Relaxed structures from a DFT study of these cases:
- P on C's site with added H near the interface of SiO2 on 4H-SiC(11-20)
- P on C's site near the interface of SiO2 on 4H-SiC(11-20)

They can include metastable forms and reference structures, such as a clean host or a free molecule. Learned potentials proposed many of the starting structures, and made any amorphous part.

A periodic cell (C79H5O57PSi106), relaxed in r2SCAN:
248
Lattice="10.6618 0 0 0 10.0772 0 0.455 0.5969 26.1351" pbc="T T T"
C 8.112 2.126 0.51
Si 2.821 0.17 0.603
C 2.838 2.09 0.572
C 4.569 7.091 0.637
C 6.432 9.535 0.624
Si 8.134 0.228 0.708
Si 4.586 5.2 0.692
C 10.069 7.234 0.73
Si 6.361 7.639 0.651
C 1.103 9.526 0.74
Si 1.035 2.648 0.76
Si 6.343 2.742 0.753
C 0.952 4.545 0.762
C 6.354 4.614 0.797
Si 9.939 5.366 0.764
Si 1.193 7.683 0.871
Si 9.04 2.745 2.12
Si 0.147 0.188 2.208
Si 5.469 0.166 2.158
C 5.481 2.054 2.244
Si 3.717 2.684 2.167
C 3.706 4.567 2.218
C 9.048 4.636 2.249
C 7.293 7.124 2.207
Si 3.741 7.728 2.227
Si 9.069 7.787 2.22
C 3.696 9.632 2.175
C 9.037 9.674 2.217
C 0.139 2.072 2.254
Si 1.933 5.179 2.268
Si 7.27 5.24 2.288
C 2.006 7.049 2.354
Si 2.826 0.185 3.725
Si 8.154 0.213 3.745
C 2.818 2.077 3.722
C 8.158 2.106 3.706
C 4.638 7.116 3.749
Si 6.405 7.75 3.748
C 1.053 9.626 3.746
C 6.384 9.633 3.714
Si 1.037 2.698 3.78
Si 6.376 2.7 3.766
C 1.042 4.58 3.801
C 6.375 4.59 3.796
Si 4.603 5.216 3.758
Si 9.936 5.23 3.786
C 9.941 7.132 3.767
Si 1.061 7.737 3.805
Si 0.164 0.187 5.291
Si 5.495 0.186 5.268
C 0.158 2.078 5.313
C 5.493 2.079 5.301
Si 3.714 2.703 5.271
Si 9.047 2.712 5.276
C 3.717 4.592 5.296
C 9.049 4.599 5.314
Si 1.943 5.222 5.32
Si 7.273 5.227 5.317
C 1.951 7.118 5.33
C 7.284 7.123 5.293
Si 3.729 7.744 5.278
Si 9.054 7.753 5.298
C 3.719 9.632 5.263
C 9.045 9.644 5.283
Si 2.834 0.189 6.804
Si 8.164 0.194 6.822
C 2.83 2.084 6.812
C 8.161 2.087 6.823
Si 1.052 2.707 6.848
Si 6.384 2.707 6.839
Si 4.613 5.225 6.83
Si 9.943 5.229 6.845
C 4.62 7.119 6.805
C 9.946 7.126 6.835
Si 6.393 7.749 6.824
C 1.056 9.637 6.831
C 6.388 9.636 6.811
C 1.057 4.595 6.856
C 6.388 4.597 6.851
Si 1.06 7.749 6.851
Si 3.731 7.748 8.324
C 3.728 9.636 8.332
Si 0.168 0.194 8.374
Si 5.504 0.191 8.355
C 0.165 2.088 8.393
C 5.501 2.087 8.381
Si 3.722 2.71 8.351
Si 9.053 2.711 8.371
C 3.729 4.597 8.37
C 9.058 4.599 8.379
Si 1.952 5.228 8.389
Si 7.283 5.23 8.383
C 1.954 7.125 8.387
C 7.282 7.125 8.367
Si 9.056 7.752 8.365
C 9.055 9.64 8.359
C 4.627 7.118 9.848
C 2.825 2.084 9.869
C 8.171 2.09 9.917
Si 1.058 2.713 9.938
Si 6.392 2.708 9.928
C 1.069 4.601 9.932
C 6.403 4.604 9.929
Si 4.622 5.218 9.911
Si 9.956 5.23 9.91
C 9.95 7.123 9.894
Si 1.049 7.754 9.916
Si 6.405 7.756 9.903
C 1.062 9.643 9.91
C 6.401 9.639 9.893
Si 2.831 10.285 9.858
Si 8.181 10.27 9.903
Si 3.64 7.83 11.248
Si 3.708 2.664 11.414
C 3.728 4.539 11.43
C 7.324 7.133 11.446
Si 9.115 7.76 11.441
C 9.091 9.645 11.427
C 3.715 9.674 11.373
Si 5.507 10.271 11.43
C 5.503 2.084 11.47
C 10.838 2.102 11.51
Si 9.07 2.716 11.454
C 9.084 4.605 11.451
Si 1.97 5.223 11.474
Si 7.304 5.228 11.466
C 1.934 7.127 11.461
Si 0.202 10.275 11.475
C 2.796 2.042 12.903
C 8.179 2.075 12.99
Si 6.417 2.686 13.03
C 6.454 4.561 13.018
Si 4.631 4.946 13.016
Si 10 5.247 12.974
P 4.606 7.104 13.025
C 10.003 7.129 12.987
Si 6.623 7.882 13.007
C 1.077 9.634 13.021
C 6.448 9.711 12.953
Si 2.862 10.233 12.997
Si 8.206 10.273 12.963
Si 1.09 2.737 13.074
C 1.134 4.645 13.054
Si 1.122 7.772 13.075
H 3.485 7.181 13.912
C 9.079 9.574 14.45
C 3.853 9.692 14.373
C 5.441 2.077 14.549
Si 3.618 2.517 14.468
Si 9.048 2.739 14.458
C 9.083 4.625 14.493
Si 7.327 5.314 14.515
C 7.364 7.184 14.544
Si 9.109 7.723 14.516
Si 5.519 10.266 14.531
C 10.795 2.038 14.618
C 3.752 4.441 14.61
Si 2.048 5.325 14.628
Si 10.797 10.213 14.55
C 2.006 7.233 14.719
H 8.569 9.953 15.343
Si 3.558 8.334 15.425
H 2.92 2.054 15.677
O 1.009 4.973 15.831
O 9.836 6.935 15.817
O 6.324 9.533 15.788
O 5.574 2.711 15.873
O 6.43 5.07 15.862
Si 10.078 5.293 15.931
O 4.85 7.413 15.895
O 0.569 9.46 15.942
O 8.507 2.34 15.973
O 0.393 2.412 16.038
Si 5.017 4.273 16.002
Si 6.409 7.899 15.998
Si 1.334 8.073 16.325
O 2.791 8.663 16.808
Si 9.731 2.791 16.971
O 9.637 4.418 17.234
O 4.326 4.582 17.419
O 7.103 7.534 17.422
O 0.925 7.231 17.659
O 9.72 2.061 18.38
Si 7.066 8.122 18.943
Si 4.42 4.279 18.999
O 5.591 8.792 19.035
O 8.384 9.067 19.093
Si 1.375 7.672 19.16
O 3.948 2.778 19.295
O 2.963 7.945 19.322
O 5.967 4.424 19.429
O 0.433 8.956 19.468
O 3.622 10.369 19.566
O 3.495 5.296 19.827
Si 4.171 8.894 19.806
Si 9.271 2.175 19.929
O 7.715 2.554 20.029
Si 9.648 9.3 20.098
Si 3.245 1.68 20.224
O 1.131 6.444 20.192
O 7.206 7.095 20.177
O 1.652 1.937 20.267
O 9.564 0.747 20.588
Si 6.801 3.731 20.63
O 10.144 3.234 20.776
Si 2.347 5.645 20.915
O 7.702 4.856 21.337
Si 0.951 2.903 21.356
O 9.575 8.426 21.435
O 4.453 8.582 21.371
O 1.753 4.287 21.528
Si 7.155 6.343 21.608
O 5.78 3.197 21.736
O 3.694 1.71 21.777
O 5.628 6.344 22.146
O 3.006 6.499 22.124
Si 4.37 7.331 22.391
Si 4.961 2.169 22.648
O 0.972 2.2 22.829
O 8.067 6.955 22.799
Si 8.916 8.325 22.888
O 5.863 0.895 22.998
O 7.917 9.537 23.213
Si 7.15 0.67 23.943
O 8.051 2.024 23.917
O 4.432 7.903 23.897
O 4.513 2.89 24.011
O 10.042 3.753 24.041
O 10.113 8.267 23.981
Si 0.85 3.093 24.172
O 2.21 3.992 24.339
O 7.601 4.564 24.426
Si 8.639 3.296 24.731
Si 3.639 3.666 25.106
Si 3.978 8.362 25.364
Si 10.314 8.99 25.404
O 6.46 10.513 25.414
O 4.326 5.096 25.509
Si 7.788 5.805 25.485
O 7.473 7.432 25.46
O 0.987 9.958 25.511
O 3.88 10 25.46
O 9.168 10.131 25.524
O 0.752 2.445 25.657
H 6.02 2.91 25.726
O 9.398 5.662 25.66
O 2.492 7.749 25.69
H 1.932 5.534 26.024

A periodic cell (C79H5O57PSi106), relaxed in r2SCAN:
248
Lattice="10.6618 0 0 0 10.0772 0 0.455 0.5969 26.1351" pbc="T T T"
C 8.115 2.123 0.505
Si 2.824 0.166 0.603
C 2.839 2.086 0.569
C 4.571 7.087 0.635
Si 6.363 7.634 0.647
C 6.435 9.531 0.617
Si 8.136 0.224 0.705
Si 6.345 2.738 0.748
Si 4.588 5.194 0.689
C 10.072 7.231 0.731
C 1.107 9.523 0.74
Si 1.036 2.644 0.756
C 0.953 4.541 0.758
C 6.355 4.609 0.793
Si 9.941 5.363 0.762
Si 1.197 7.679 0.87
Si 9.04 2.742 2.117
Si 0.148 0.185 2.207
Si 5.47 0.162 2.153
C 0.139 2.069 2.249
C 5.481 2.05 2.238
Si 3.717 2.68 2.165
C 3.706 4.564 2.215
C 9.048 4.633 2.245
C 7.293 7.12 2.203
Si 3.742 7.724 2.228
Si 9.069 7.784 2.218
C 3.697 9.628 2.175
C 9.037 9.671 2.213
Si 1.934 5.174 2.266
Si 7.27 5.237 2.285
C 2.007 7.044 2.351
Si 2.825 0.181 3.726
Si 8.153 0.21 3.741
C 2.817 2.073 3.72
C 8.156 2.102 3.701
Si 6.404 7.746 3.745
C 1.053 9.623 3.744
C 6.382 9.63 3.709
Si 1.036 2.694 3.777
Si 6.375 2.697 3.762
C 1.041 4.576 3.797
C 6.373 4.586 3.791
Si 4.602 5.213 3.757
Si 9.934 5.227 3.783
C 4.637 7.113 3.751
C 9.941 7.128 3.763
Si 1.061 7.733 3.802
Si 0.162 0.183 5.289
Si 5.492 0.183 5.265
C 0.155 2.074 5.308
C 5.49 2.076 5.295
Si 3.712 2.699 5.271
Si 9.044 2.709 5.271
C 3.714 4.589 5.295
C 9.045 4.595 5.308
Si 1.94 5.218 5.317
Si 7.269 5.224 5.313
C 1.949 7.114 5.326
C 7.28 7.12 5.289
Si 3.726 7.74 5.283
Si 9.051 7.749 5.293
C 3.717 9.629 5.268
C 9.043 9.64 5.278
Si 2.832 0.186 6.812
Si 8.16 0.191 6.816
C 2.827 2.08 6.813
C 8.157 2.084 6.816
Si 1.049 2.703 6.844
Si 6.38 2.705 6.833
C 6.382 4.594 6.845
Si 4.608 5.224 6.833
Si 9.939 5.226 6.838
C 4.614 7.118 6.815
C 9.942 7.122 6.826
Si 1.058 7.744 6.847
Si 6.387 7.746 6.821
C 1.054 9.632 6.828
C 6.384 9.634 6.807
C 1.052 4.591 6.851
Si 3.726 7.745 8.345
C 3.724 9.633 8.347
C 0.16 2.083 8.387
C 5.495 2.085 8.374
Si 3.716 2.708 8.354
Si 9.047 2.708 8.363
C 3.723 4.596 8.373
C 9.05 4.596 8.369
Si 1.947 5.224 8.383
Si 7.274 5.229 8.377
C 1.95 7.12 8.378
C 7.274 7.124 8.361
Si 9.05 7.748 8.355
C 9.052 9.636 8.351
Si 0.166 10.266 8.37
Si 5.499 10.267 8.351
C 2.824 2.081 9.877
C 8.161 2.086 9.905
Si 1.053 2.707 9.932
Si 6.384 2.711 9.918
C 1.06 4.594 9.922
C 6.391 4.603 9.92
Si 4.612 5.225 9.918
Si 9.948 5.226 9.897
C 4.613 7.121 9.877
C 9.95 7.12 9.876
Si 1.051 7.746 9.905
Si 6.39 7.754 9.899
C 1.063 9.637 9.906
C 6.393 9.64 9.887
Si 2.833 10.276 9.883
Si 8.174 10.269 9.891
Si 3.664 7.798 11.345
Si 3.703 2.68 11.421
Si 9.06 2.712 11.439
C 3.72 4.557 11.442
C 9.066 4.597 11.432
C 1.924 7.116 11.446
C 7.322 7.136 11.42
Si 9.089 7.756 11.406
C 9.088 9.641 11.412
C 3.718 9.663 11.413
Si 5.503 10.278 11.424
C 5.494 2.093 11.463
C 10.827 2.089 11.499
Si 1.956 5.217 11.462
Si 7.289 5.239 11.45
Si 10.86 10.268 11.462
C 2.784 2.044 12.907
C 9.96 7.115 12.939
C 6.447 9.703 12.93
Si 8.2 10.27 12.939
C 8.164 2.078 12.974
Si 6.41 2.726 13.005
C 1.1 4.613 13.026
C 6.433 4.596 13.008
Si 4.609 5.036 13.026
Si 9.972 5.233 12.95
Si 1.055 7.746 13.009
Si 6.555 7.844 12.969
C 1.08 9.618 13.015
Si 2.857 10.245 13.017
Si 1.07 2.72 13.06
P 4.532 7.18 13.219
Si 9.029 2.735 14.445
H 2.861 7.483 14.404
C 9.08 9.569 14.422
C 5.452 2.119 14.524
Si 3.615 2.528 14.465
C 9.057 4.623 14.48
Si 7.306 5.333 14.505
C 7.364 7.201 14.527
Si 9.108 7.719 14.471
C 3.868 9.82 14.464
Si 10.791 10.203 14.53
Si 5.589 10.323 14.487
C 10.776 2.026 14.611
C 3.727 4.44 14.603
Si 2 5.258 14.587
C 1.836 7.142 14.641
H 8.585 9.951 15.321
H 2.924 2.079 15.683
Si 3.844 8.672 15.715
O 0.982 4.919 15.814
O 6.386 5.124 15.846
O 9.865 6.933 15.772
O 6.401 9.607 15.759
O 5.589 2.74 15.851
Si 10.061 5.279 15.91
O 0.579 9.433 15.908
O 8.485 2.334 15.96
O 0.369 2.382 16.038
Si 4.995 4.29 15.988
Si 6.548 7.97 16.016
O 4.957 7.593 16.17
Si 1.309 8.016 16.249
O 2.733 8.64 16.824
Si 9.707 2.783 16.961
O 9.61 4.414 17.217
O 4.334 4.582 17.422
O 7.285 7.629 17.418
O 0.949 7.191 17.616
O 9.687 2.063 18.376
Si 4.464 4.264 18.995
Si 7.132 8.152 18.959
O 5.624 8.759 19.017
Si 1.407 7.642 19.116
O 8.402 9.141 19.168
O 3.969 2.771 19.287
O 2.996 7.934 19.291
O 6.022 4.372 19.403
O 0.46 8.92 19.434
O 3.665 10.358 19.529
O 3.577 5.299 19.842
Si 4.201 8.879 19.792
Si 9.308 2.175 19.943
O 7.746 2.507 20.111
Si 9.713 9.316 20.119
Si 3.275 1.661 20.209
O 1.182 6.412 20.15
O 7.266 7.086 20.159
O 1.683 1.917 20.258
O 9.686 0.766 20.605
Si 6.824 3.71 20.646
O 10.193 3.26 20.746
Si 2.398 5.636 20.9
Si 0.99 2.9 21.34
O 7.718 4.849 21.337
O 4.471 8.587 21.36
O 1.817 4.271 21.507
O 9.644 8.435 21.451
Si 7.189 6.343 21.597
O 5.77 3.216 21.741
O 3.724 1.674 21.761
O 5.659 6.365 22.13
O 3.031 6.505 22.113
Si 4.392 7.338 22.385
Si 4.972 2.161 22.645
O 0.988 2.207 22.817
O 8.104 6.955 22.781
Si 8.949 8.326 22.887
O 5.893 0.898 22.984
O 7.943 9.536 23.2
Si 7.173 0.666 23.937
O 8.071 2.021 23.912
O 4.443 7.907 23.892
O 4.505 2.867 24.008
O 10.05 3.755 24.033
O 10.13 8.258 23.991
Si 0.858 3.095 24.164
O 2.217 3.995 24.335
O 7.607 4.561 24.42
Si 8.65 3.297 24.728
Si 3.642 3.658 25.103
Si 3.983 8.36 25.362
Si 10.32 8.987 25.41
O 6.472 10.506 25.401
O 4.334 5.087 25.503
Si 7.79 5.8 25.483
O 7.473 7.427 25.453
O 0.991 9.957 25.512
O 3.886 9.998 25.46
O 9.171 10.126 25.521
O 0.757 2.443 25.647
H 6.024 2.904 25.719
O 9.401 5.659 25.657
O 2.496 7.748 25.685
H 1.933 5.531 26.02

A periodic cell (C79H5O57PSi106, charge +1, net moment 1 μB), relaxed in r2SCAN:
248
Lattice="10.6618 0 0 0 10.0772 0 0.455 0.5969 26.1351" pbc="T T T"
C 8.112 2.127 0.509
Si 2.82 0.173 0.602
C 2.838 2.092 0.572
C 4.569 7.093 0.639
Si 6.361 7.64 0.649
C 6.432 9.536 0.622
Si 8.133 0.229 0.705
Si 4.585 5.202 0.691
C 10.068 7.236 0.731
C 1.103 9.528 0.741
Si 1.035 2.65 0.76
Si 6.343 2.743 0.752
C 0.951 4.546 0.762
C 6.353 4.615 0.797
Si 9.939 5.368 0.761
Si 1.193 7.684 0.87
Si 9.039 2.747 2.116
Si 0.146 0.19 2.206
Si 5.468 0.167 2.154
C 5.48 2.055 2.245
Si 3.717 2.686 2.164
C 3.705 4.569 2.219
C 9.047 4.637 2.25
C 7.292 7.125 2.208
Si 3.74 7.729 2.225
Si 9.068 7.788 2.217
C 3.695 9.633 2.177
C 9.036 9.675 2.217
C 0.138 2.074 2.255
Si 1.933 5.18 2.266
Si 7.269 5.242 2.285
C 2.005 7.05 2.355
Si 2.824 0.186 3.722
Si 8.152 0.214 3.741
C 2.817 2.078 3.724
C 8.157 2.107 3.708
Si 6.404 7.75 3.745
C 1.052 9.627 3.748
C 6.382 9.634 3.715
Si 1.036 2.699 3.777
Si 6.376 2.701 3.763
C 1.041 4.58 3.802
C 6.373 4.591 3.797
Si 4.602 5.217 3.755
Si 9.934 5.231 3.783
C 4.637 7.116 3.751
C 9.94 7.132 3.768
Si 1.059 7.738 3.802
Si 0.161 0.188 5.287
Si 5.493 0.187 5.264
C 0.156 2.078 5.315
C 5.492 2.079 5.303
Si 3.713 2.703 5.267
Si 9.045 2.713 5.272
C 3.715 4.592 5.298
C 9.047 4.599 5.316
Si 1.941 5.222 5.316
Si 7.271 5.227 5.314
C 1.949 7.118 5.332
C 7.282 7.123 5.295
Si 3.726 7.743 5.273
Si 9.052 7.753 5.294
C 3.718 9.632 5.267
C 9.043 9.644 5.285
Si 2.831 0.19 6.8
Si 8.161 0.194 6.818
C 2.828 2.083 6.815
C 8.159 2.087 6.826
Si 1.05 2.707 6.843
Si 6.383 2.707 6.834
Si 4.611 5.225 6.826
Si 9.941 5.229 6.84
C 4.617 7.118 6.805
C 9.943 7.126 6.837
Si 1.057 7.748 6.846
Si 6.39 7.748 6.819
C 1.054 9.636 6.834
C 6.386 9.636 6.814
C 1.054 4.595 6.859
C 6.385 4.596 6.854
Si 5.502 0.191 8.349
Si 3.72 2.71 8.346
Si 3.727 7.745 8.315
C 3.725 9.634 8.339
Si 0.164 0.194 8.368
C 0.163 2.087 8.396
C 5.498 2.086 8.384
Si 9.05 2.711 8.366
C 3.725 4.596 8.375
C 9.055 4.598 8.382
Si 1.948 5.226 8.385
Si 7.281 5.229 8.378
C 1.951 7.124 8.39
C 7.28 7.124 8.37
Si 9.053 7.752 8.36
C 9.052 9.639 8.362
C 4.626 7.115 9.844
C 2.823 2.083 9.874
C 8.168 2.089 9.921
Si 1.052 2.713 9.934
Si 6.391 2.708 9.922
C 1.065 4.6 9.936
C 6.4 4.603 9.933
Si 4.62 5.214 9.906
Si 9.951 5.228 9.907
C 9.946 7.122 9.898
Si 1.043 7.752 9.909
Si 6.404 7.754 9.897
C 1.057 9.643 9.915
C 6.398 9.637 9.898
Si 2.824 10.286 9.85
Si 8.178 10.271 9.897
Si 3.634 7.819 11.228
Si 3.707 2.666 11.408
C 3.725 4.542 11.442
Si 9.114 7.757 11.439
C 9.081 9.642 11.433
C 3.719 9.665 11.379
Si 5.51 10.274 11.422
C 5.499 2.083 11.476
C 10.833 2.101 11.514
Si 9.064 2.718 11.452
C 9.079 4.605 11.457
Si 1.962 5.221 11.472
Si 7.299 5.223 11.465
C 1.931 7.125 11.464
C 7.321 7.13 11.45
Si 10.851 10.277 11.468
C 2.793 2.041 12.911
Si 2.829 10.247 12.945
C 8.171 2.078 12.997
Si 6.412 2.685 13.029
C 6.441 4.561 13.029
Si 4.617 4.933 13.032
Si 9.993 5.245 12.977
P 4.615 7.102 13.003
C 10.002 7.128 12.994
Si 6.636 7.872 13.01
C 1.069 9.634 13.026
C 6.44 9.705 12.957
Si 8.207 10.278 12.963
Si 1.075 2.738 13.073
C 1.13 4.643 13.059
Si 1.114 7.767 13.067
H 3.467 7.257 13.861
C 3.892 9.628 14.321
Si 3.614 2.531 14.468
Si 9.042 2.744 14.465
C 9.08 4.628 14.499
Si 7.326 5.307 14.522
Si 9.111 7.72 14.524
C 9.068 9.573 14.454
Si 10.779 10.225 14.547
Si 5.582 10.27 14.541
C 10.788 2.045 14.619
C 5.432 2.068 14.565
C 3.742 4.433 14.631
Si 2.033 5.312 14.634
C 7.363 7.178 14.55
C 2.011 7.227 14.723
Si 3.559 8.228 15.414
H 8.569 9.955 15.352
H 2.941 1.955 15.651
O 1.002 4.98 15.842
O 9.839 6.94 15.826
O 6.308 9.512 15.811
O 5.562 2.701 15.879
O 6.43 5.058 15.868
Si 10.069 5.295 15.944
O 4.862 7.365 15.889
O 0.564 9.483 15.938
O 8.504 2.337 15.976
O 0.39 2.417 16.034
Si 5.017 4.269 16.028
Si 6.422 7.872 16.019
Si 1.34 8.112 16.327
O 2.816 8.747 16.739
Si 9.728 2.787 16.982
O 9.63 4.416 17.24
O 4.323 4.587 17.431
O 7.108 7.513 17.434
O 0.974 7.262 17.651
O 9.725 2.05 18.381
Si 4.423 4.29 19.021
Si 7.077 8.117 18.961
O 5.606 8.796 19.026
O 8.399 9.054 19.085
Si 1.396 7.695 19.171
O 3.933 2.796 19.305
O 2.983 7.978 19.284
O 5.975 4.425 19.425
O 0.439 8.967 19.462
O 3.656 10.388 19.571
O 3.509 5.325 19.832
Si 4.192 8.909 19.81
Si 9.272 2.172 19.935
O 7.717 2.557 20.018
Si 9.653 9.298 20.105
Si 3.247 1.687 20.238
O 1.151 6.463 20.189
O 7.207 7.093 20.19
O 1.652 1.926 20.27
O 9.558 0.743 20.592
Si 6.806 3.73 20.633
O 10.148 3.234 20.77
Si 2.355 5.652 20.924
O 7.707 4.853 21.34
Si 0.954 2.901 21.357
O 9.582 8.416 21.434
O 4.464 8.574 21.367
O 1.758 4.288 21.512
Si 7.16 6.337 21.624
O 5.779 3.193 21.728
O 3.69 1.719 21.789
O 3.007 6.506 22.133
O 5.63 6.338 22.155
Si 4.376 7.331 22.399
Si 4.965 2.171 22.654
O 0.972 2.203 22.828
O 8.074 6.953 22.806
Si 8.922 8.325 22.89
O 5.865 0.894 22.995
O 7.923 9.538 23.206
Si 7.154 0.668 23.941
O 8.051 2.025 23.915
O 4.438 7.911 23.899
O 4.524 2.897 24.015
O 10.042 3.755 24.039
O 10.12 8.269 23.98
Si 0.849 3.094 24.173
O 2.212 3.991 24.336
O 7.599 4.565 24.425
Si 8.639 3.298 24.728
Si 3.64 3.669 25.105
Si 3.98 8.366 25.366
Si 10.316 8.992 25.404
O 6.462 10.51 25.411
O 4.323 5.101 25.51
Si 7.788 5.806 25.484
O 7.473 7.433 25.46
O 0.988 9.96 25.513
O 3.882 10.004 25.462
O 9.167 10.131 25.523
O 0.751 2.446 25.658
H 6.019 2.906 25.727
O 9.398 5.662 25.659
O 2.494 7.751 25.69
H 1.932 5.536 26.024

A periodic cell (C79H5O57PSi106, charge +1, net moment 1 μB), relaxed in r2SCAN:
248
Lattice="10.6618 0 0 0 10.0772 0 0.455 0.5969 26.1351" pbc="T T T"
C 8.115 2.13 0.507
Si 2.823 0.175 0.602
C 2.839 2.094 0.571
C 4.571 7.095 0.637
Si 6.362 7.642 0.647
C 6.435 9.538 0.618
Si 8.136 0.232 0.704
Si 6.345 2.745 0.748
Si 4.587 5.203 0.689
C 10.072 7.239 0.732
C 1.107 9.53 0.741
Si 1.036 2.652 0.756
C 0.953 4.549 0.759
C 6.354 4.616 0.794
Si 9.941 5.371 0.76
Si 1.197 7.687 0.869
Si 9.04 2.749 2.114
Si 0.147 0.192 2.205
Si 5.469 0.169 2.151
C 5.481 2.057 2.241
Si 3.717 2.688 2.163
C 3.706 4.571 2.218
C 9.047 4.639 2.247
C 7.292 7.127 2.206
Si 3.741 7.731 2.227
Si 9.068 7.79 2.216
C 3.697 9.635 2.176
C 9.037 9.678 2.215
C 0.139 2.076 2.252
Si 1.933 5.182 2.265
Si 7.269 5.244 2.284
C 2.006 7.051 2.354
Si 2.824 0.188 3.722
Si 8.152 0.216 3.738
C 2.817 2.08 3.723
C 8.156 2.109 3.703
Si 6.403 7.753 3.743
C 1.052 9.629 3.746
C 6.382 9.636 3.711
Si 1.036 2.702 3.775
Si 6.375 2.704 3.76
C 1.04 4.582 3.8
C 6.372 4.593 3.794
Si 4.602 5.22 3.756
Si 9.934 5.233 3.781
C 4.636 7.119 3.755
C 9.939 7.134 3.766
Si 1.06 7.74 3.8
Si 0.16 0.19 5.284
Si 5.492 0.189 5.261
C 0.155 2.08 5.311
C 5.49 2.082 5.299
Si 3.712 2.706 5.268
Si 9.043 2.715 5.268
C 3.713 4.596 5.3
C 9.044 4.601 5.312
Si 1.939 5.225 5.314
Si 7.268 5.23 5.311
C 1.948 7.12 5.329
C 7.279 7.126 5.293
Si 3.725 7.746 5.28
Si 9.05 7.756 5.29
C 3.716 9.634 5.268
C 9.042 9.646 5.28
Si 2.83 0.192 6.802
Si 8.159 0.196 6.812
C 2.826 2.087 6.816
C 8.156 2.089 6.82
Si 1.047 2.709 6.84
Si 6.379 2.711 6.83
Si 4.607 5.229 6.831
Si 9.937 5.231 6.836
C 4.613 7.123 6.82
C 9.94 7.128 6.831
Si 1.055 7.75 6.842
Si 6.386 7.751 6.818
C 1.053 9.638 6.829
C 6.383 9.639 6.81
C 1.051 4.597 6.855
C 6.381 4.599 6.85
Si 5.499 0.195 8.345
Si 3.716 2.715 8.349
Si 3.722 7.75 8.339
C 3.723 9.639 8.343
Si 0.163 0.195 8.361
C 0.159 2.088 8.391
C 5.493 2.09 8.379
Si 9.045 2.713 8.359
C 3.721 4.602 8.381
C 9.048 4.6 8.375
Si 1.944 5.229 8.382
Si 7.273 5.233 8.374
C 1.948 7.125 8.383
C 7.272 7.128 8.367
Si 9.047 7.753 8.351
C 9.05 9.641 8.354
C 2.822 2.094 9.881
C 8.16 2.09 9.91
Si 1.048 2.714 9.928
Si 6.384 2.714 9.915
C 1.057 4.6 9.93
C 6.389 4.606 9.927
Si 4.612 5.225 9.919
Si 9.943 5.229 9.897
C 4.613 7.123 9.888
C 9.945 7.123 9.882
Si 1.044 7.752 9.897
Si 6.392 7.758 9.896
C 1.06 9.643 9.905
C 6.393 9.643 9.89
Si 2.827 10.289 9.857
Si 8.173 10.273 9.885
Si 3.643 7.814 11.315
Si 3.705 2.684 11.419
Si 9.054 2.715 11.44
C 9.062 4.599 11.441
C 7.317 7.132 11.428
Si 9.09 7.756 11.406
C 9.084 9.642 11.415
C 3.717 9.67 11.386
Si 5.509 10.282 11.415
C 5.492 2.094 11.471
C 10.823 2.092 11.503
C 3.72 4.572 11.464
Si 1.95 5.22 11.465
Si 7.284 5.233 11.453
C 1.92 7.121 11.452
Si 10.851 10.273 11.45
C 2.785 2.034 12.914
C 9.959 7.114 12.948
C 6.459 9.703 12.932
Si 2.833 10.24 12.947
Si 8.213 10.277 12.942
C 8.159 2.083 12.984
Si 6.401 2.713 13.014
C 1.101 4.611 13.035
C 6.417 4.595 13.023
Si 9.968 5.23 12.957
Si 1.04 7.75 12.998
Si 6.598 7.851 12.979
C 1.07 9.619 13.011
Si 1.06 2.717 13.06
Si 4.593 5.024 13.061
P 4.552 7.22 13.205
H 2.855 7.428 14.288
C 3.916 9.67 14.342
C 9.08 9.567 14.434
C 5.434 2.083 14.547
Si 3.61 2.529 14.465
Si 9.03 2.736 14.454
C 9.063 4.621 14.488
Si 7.315 5.315 14.514
C 7.374 7.184 14.537
Si 9.114 7.714 14.487
Si 10.788 10.212 14.533
Si 5.628 10.292 14.498
C 10.776 2.03 14.613
C 3.718 4.428 14.635
Si 1.985 5.238 14.603
C 1.843 7.137 14.647
H 8.587 9.95 15.336
Si 3.811 8.382 15.532
H 2.946 1.955 15.654
O 0.979 4.928 15.836
O 9.872 6.934 15.782
O 6.357 9.546 15.784
O 5.561 2.704 15.868
O 6.409 5.071 15.854
Si 10.054 5.279 15.929
O 0.606 9.457 15.907
O 8.486 2.328 15.964
O 0.37 2.39 16.035
Si 5.005 4.268 16.024
Si 6.546 7.912 16.038
O 4.973 7.432 16.102
Si 1.343 8.056 16.264
O 2.816 8.652 16.724
Si 9.705 2.776 16.975
O 9.602 4.409 17.227
O 4.336 4.58 17.438
O 7.273 7.58 17.435
O 0.989 7.231 17.611
O 9.696 2.048 18.379
Si 4.463 4.28 19.024
Si 7.131 8.136 18.976
O 5.629 8.752 18.999
Si 1.416 7.667 19.132
O 8.407 9.122 19.151
O 3.947 2.796 19.309
O 3 7.975 19.254
O 6.025 4.382 19.409
O 0.454 8.933 19.434
O 3.702 10.381 19.535
O 3.585 5.338 19.844
Si 4.215 8.893 19.788
Si 9.305 2.172 19.95
O 7.746 2.518 20.093
Si 9.703 9.311 20.126
Si 3.275 1.667 20.227
O 1.193 6.431 20.151
O 7.258 7.086 20.182
O 1.679 1.899 20.266
O 9.662 0.759 20.611
O 10.195 3.256 20.742
Si 6.826 3.713 20.652
Si 2.4 5.644 20.909
Si 0.991 2.896 21.341
O 7.721 4.847 21.349
O 4.477 8.574 21.348
O 9.634 8.423 21.449
O 1.822 4.268 21.487
Si 7.186 6.337 21.621
O 5.768 3.209 21.735
O 3.716 1.681 21.779
O 5.655 6.356 22.147
O 3.025 6.511 22.124
Si 4.393 7.339 22.392
Si 4.973 2.163 22.654
O 0.987 2.214 22.819
O 8.103 6.953 22.799
Si 8.948 8.326 22.893
O 5.891 0.898 22.987
O 7.944 9.539 23.198
Si 7.174 0.668 23.938
O 8.069 2.026 23.913
O 4.444 7.922 23.891
O 4.514 2.879 24.013
O 10.049 3.761 24.033
O 10.135 8.265 23.99
Si 0.856 3.101 24.167
O 2.217 4 24.333
O 7.604 4.566 24.422
Si 8.648 3.302 24.727
Si 3.643 3.668 25.103
Si 3.983 8.37 25.362
Si 10.322 8.995 25.41
O 6.472 10.509 25.403
O 4.331 5.098 25.505
Si 7.79 5.807 25.483
O 7.474 7.434 25.456
O 0.991 9.966 25.514
O 3.887 10.008 25.462
O 9.17 10.133 25.521
O 0.756 2.451 25.65
H 6.022 2.908 25.722
O 9.4 5.665 25.658
O 2.497 7.756 25.687
H 1.934 5.539 26.022
